Calculations on P4_2/mnm IrO2(110) with a Fm-3m Ag(110) overlayer, lattice match 2 with r²SCAN+rVV10 yield a work of separation of 1.74 J/m², a minimum distance across the interface d_min of 2.30 angstrom and a contact potential across the interface of -1.82 eV.
With r²SCAN+rVV10, we obtain for Ia-3 La2O3(110) with a Pm-3m AuZn(110) overlayer (remark: this method failed a lab check: work of separation) a work of separation of 1.25 J/m².
With r²SCAN+rVV10, we obtain for 1L-ZrS3 contacted by Zr(10-10) (remark: the sheet didn't stay whole) a work of adhesion W_adh for rigid separation of 7.34 J/m², an out-of-plane spacing between the 2D layer and the electrode of 1.29 angstrom, a contact work function of 3.65 eV and a shift of the vacuum level caused by the 2D overlayer of 0.911 eV.
With r²SCAN+rVV10 with HSE06 band edges, we obtain for R-3 CaPdF6(11-20) with an I4/mmm Ba2SnO4(001) overlayer a valence band offset Ev(Ba2SnO4) − Ev(CaPdF6) of 2.73 eV and a conduction band offset Ec(Ba2SnO4) − Ec(CaPdF6) of 2.71 eV.
With r2SCAN, we obtain for orthorhombic Rh2B (Pnma, orthorhombic) a G of 58 GPa and a Young modulus of 160 GPa.
Calculations on F-43m AlAs(110) on R-3 CaPtF6(01-12) with r²SCAN+rVV10 with HSE06 band edges yield a valence band offset Ev(AlAs) − Ev(CaPtF6) of 3.43 eV and a conduction band offset Ec(AlAs) − Ec(CaPtF6) of 0.761 eV.
With r²SCAN+rVV10, we obtain for P2_13 PtAl(111) with a R-3m Sb(0001) overlayer a work of separation of 1.81 J/m² and a minimum distance across the interface d_min of 2.61 angstrom.
With HSE06 + spin-orbit coupling, we obtain for an InxGa1−xAs (x = 0.25)/InxAl1−xAs (x = 0.5625) heterostructure grown on In0.375Al0.625As(001) a conduction band offset Ec(In0.5625Al0.4375As) − Ec(In0.25Ga0.75As) of 0.339 eV, a valence band offset Ev(In0.25Ga0.75As) − Ev(In0.5625Al0.4375As) of 0.228 eV, a theoretical Eg(In0.25Ga0.75As) of 0.750 eV and a theoretical Eg(In0.5625Al0.4375As) of 1.32 eV.
With r²SCAN+rVV10, we obtain for R-3m LaSb5O12(10-11) with a Pmn2_1 WTe2(001) overlayer (remark: this method failed a lab check: work of separation) a work of separation of 0.349 J/m².
With HSE06, we obtain for LiSiSe2 (P-1) a theoretical minimum vertical gap between the valence and conduction bands of 2.61 eV and a theoretical SOC-corrected band gap of 2.56 eV.
With r2SCAN, we obtain for the (11-1) surface plane of monoclinic FeSbTe (P2_1/c, monoclinic) a surface formation energy of 0.73 J/m².
Calculations on P6_3mc InN(0001)A with a Fm-3m Pd(111) overlayer with r²SCAN+rVV10 yield a minimum distance across the interface d_min of 1.90 angstrom and an interfacial dipole shift of 0.465 eV.
Calculations on Pnna BiTaO4(010) with a Pnnm CrB4(100) overlayer with r²SCAN+rVV10 (remark: this method failed a lab check: work of separation) yield a work of separation of 2.22 J/m².
With r²SCAN+rVV10 with HSE06 band edges, we obtain for I-42d CuInS2(110) with an Amm2 KNbO3(010) overlayer a valence band offset Ev(KNbO3) − Ev(CuInS2) of -2.65 eV and a conduction band offset Ec(KNbO3) − Ec(CuInS2) of -0.549 eV.
Calculations on cubic Ti6InSb (Pm-3, cubic) with PBEsol yield an E_f of -0.29 eV/atom.
Calculations on Fm-3m ZrC(100) with an I4/mcm Fe2B(101) overlayer with r²SCAN+rVV10 yield a work of separation of 3.38 J/m², a minimum distance across the interface d_min of 1.68 angstrom and a contact potential across the interface of 0.105 eV.